Computed values

Formula; Space group; System; Theory; Remark; Directionally averaged hole effective mass (harmonic mean) [m_0]
indium gallium aluminum oxide (InGaAl2O6); Cm; +3% biaxial strain in the (010) plane; LDA; doubtful; 2.857